strontium manganite (#221) / r2SCAN+U+rVV10 / ρ: 5.83 g/cc / decomposition energy (negative if stable): 31 meV per atom
KNaCdTe2 (#115) / HSEsol / volume: 38.8 Å^3/atom